Computed values

Sr₃TaAl₂O₉ [#164], Hf_Sr center (site 2 of 2), sublattice concentration 1/9 by TM (remark: doubtful: it includes the strain energy of another functional's geometry) => substitution energy E_sub -2.55 eV
Mg2MoPd9 [P4/mmm], In substituting for Mg, 1 in 8 by GGA-PBEsol => substitution energy E_sub -0.01 eV
TaNbAsP [P1], Sn substituting for P (next to 2 Nb and 4 Ta), 1 in 12 by HSE06 hybrid DFT => substitution energy E_sub 3.50 eV
InGaAl₂P₄ [#115], Cd_Al center (site 3 of 3), sublattice concentration 1/8 by BLYP (remark: doubtful: it includes the strain energy of another functional's geometry) => substitution energy E_sub 2.22 eV
L12 NbRu3 [Pm-3m], Lu substituting for Nb, 1 in 8 by PET-OMat-S (machine-learned potential) => substitution energy E_sub 0.66 eV
NbSi [#198], vanadium dopant on a niobium site, sublattice concentration 1/16 by PET-OMat-S (machine-learned potential) => substitution energy E_sub 0.36 eV
NbCuIn₂ [#123], Mo_Nb center, sublattice concentration 1/8 by GGA-PBEsol => substitution energy E_sub 1.09 eV
hafnium germanate [#15], Na_Hf center, sublattice concentration 1/4 by r2SCAN meta-GGA => substitution energy E_sub 12.69 eV